Computed values

amorphous InGaZnO4, O atom (neighbours Ga at 1.94 Å (which has 5 O), In at 2.08 Å (6 O), Zn at 2.12 Å (5 O), In at 2.39 Å (6 O); 2.18 Å from the defect) at an O vacancy (charge +2; the missing O was bonded to 1 In and 3 Zn; nearest metals Zn at 2.0 Å, Zn at 2.1 Å, In at 2.3 Å, Zn at 2.6 Å and In at 3.2 Å)
functional: r2SCAN with a full core hole
remark: such values missed their lab check; a learned potential made the glass
O K-edge absorption onset shift relative to the same atom without the defect: 0.20 eV
O K-edge NEXAFS centroid shift referenced to the same atom without the defect: 0.16 eV